Simulation summary

the reactant complex of the gas-phase protolysis Al(CH3CH(CH3)O)(CH3O)(CH3) + CH3OH → Al(CH3CH(CH3)O)(CH3O)2 + CH4, singlet; ωB97X-D3(BJ); r_Al–C (bond cleaved in the reaction): 1.95 Å; Mayer bond index of the Al-C bond that the reaction cleaves: 1.11; r_H–O (bond cleaved in the reaction): 0.97 Å; Mayer bond index of the H-O bond that the reaction cleaves: 0.91; Al–O separation for the bond created by the reaction: 1.98 Å; Mayer bond index of the Al-O bond that the reaction creates: 0.50
the transition state of the gas-phase ligand exchange Ti(CH3)2Cp2 + AlCl3 → Ti(CH3)2CpCl + AlCpCl2, singlet path, step 2 of 2; ωB97X-D3(BJ); Al–C separation for the bond created by the reaction: 2.11 Å; Mayer bond index of the Al-C bond that the reaction creates: 1.80
transition state of the gas-phase ligand exchange Ru(dmpd)2 + AlCl3 → Ru(dmpd)Cl + Al(dmpd)Cl2, singlet path, step 1 of 2; dmpd: 2,4-dimethylpentadienyl; ωB97X-D3(BJ); Al–C separation for the bond created by the reaction: 2.02 Å; Mayer bond index of the Al-C bond that the reaction creates: 0.79
the product complex of the gas-phase ligand exchange Pt(CH3)2(cod) + AlI3 → Pt(CH3)(cod)I + Al(CH3)I2, singlet; cod: 1,5-cyclooctadiene; ωB97X-D3(BJ); Al–C separation for the bond created by the reaction: 1.94 Å; Mayer bond index of the Al-C bond that the reaction creates: 1.17
reactant complex of the gas-phase ligand exchange Mo(CH2CHCH2)Cp(CO)2 + Al(CH3)2Cl → MoCpCl(CO)2 + Al(CH2CHCH2)(CH3)2, spin singlet; ωB97X-D3(BJ); Al–C separation for the bond created by the reaction: 3.95 Å; Mayer bond index of the Al-C bond that the reaction creates: 0.00
gas-phase protolysis Al(CH<sub>3</sub>CH(CH<sub>3</sub>)O)(CH<sub>3</sub>)<sub>2</sub> + HBr → Al(CH<sub>3</sub>CH(CH<sub>3</sub>)O)(CH<sub>3</sub>)Br + CH<sub>4</sub>; ωB97X-D3(BJ); internuclear separation of the reacting Al–C bond in the first reactant: 1.95 Å; BO_Mayer(Al–C) of the reacting bond in reactant 1: 1.08; Al partial charge in the first reactant (Hirshfeld scheme): 0.61 e; r(H-Br) for the reacting bond of reactant 2: 1.42 Å; Mayer bond order in reactant 2 of the H–Br bond involved in the reaction: 0.99
transition state of the gas-phase ligand exchange TaH3Cp2 + Al(CH3)3 → TaH3(CH3)Cp + Al(CH3)2Cp, S = 0 pathway; ωB97X-D3(BJ); Al-C distance (forming bond): 2.53 Å; Mayer bond order between the bond-forming Al and C atoms: 0.25
product complex of the gas-phase ligand exchange Rh(EtCp)(cod) + AlH3 → RhH(cod) + AlH2(EtCp), singlet; cod: 1,5-cyclooctadiene; ωB97X-D3(BJ); Al–C separation for the bond created by the reaction: 2.09 Å; Mayer bond index of the Al-C bond that the reaction creates: 1.36
transition state of the gas-phase ligand metathesis of AlH(CH<sub>3</sub>)<sub>2</sub> with GeH<sub>4</sub> yielding AlH<sub>2</sub>(CH<sub>3</sub>) and GeH<sub>3</sub>CH<sub>3</sub>, S = 0 pathway; ωB97X-D3(BJ); bond-breaking Al···C distance: 2.09 Å; bond order (Mayer) of the Al–C bond undergoing cleavage: 0.65; bond-breaking Ge···H distance: 1.82 Å; bond order (Mayer) of the Ge–H bond undergoing cleavage: 0.39; Al-H distance (forming bond): 1.66 Å; Mayer bond order between the bond-forming Al and H atoms: 0.50
reactant adduct in the vapor-phase ligand-exchange step Mo(CH<sub>2</sub>CHCH<sub>2</sub>)<sub>4</sub> + Al(CH<sub>3</sub>)<sub>3</sub> → Mo(CH<sub>2</sub>CHCH<sub>2</sub>)<sub>3</sub>(CH<sub>3</sub>) + Al(CH<sub>2</sub>CHCH<sub>2</sub>)(CH<sub>3</sub>)<sub>2</sub>, spin singlet; ωB97X-D3(BJ); Al–C separation for the bond created by the reaction: 2.51 Å; Mayer bond index of the Al-C bond that the reaction creates: 0.33
intermediate in the gas-phase ligand metathesis W(CH<sub>3</sub>)<sub>6</sub> + AlH<sub>3</sub> → WH(CH<sub>3</sub>)<sub>5</sub> + AlH<sub>2</sub>(CH<sub>3</sub>), in the singlet state, with the new bonds and those yet to be cleaved; ωB97X-D3(BJ); Al–C separation for the bond created by the reaction: 2.07 Å; Mayer bond index of the Al-C bond that the reaction creates: 0.62
the reactant complex of the gas-phase ligand exchange Ta(CH3)3Cl2 + AlCl3 → Ta(CH3)2Cl3 + Al(CH3)Cl2, singlet; ωB97X-D3(BJ); Al–C separation for the bond created by the reaction: 3.55 Å; Mayer bond index of the Al-C bond that the reaction creates: 0.00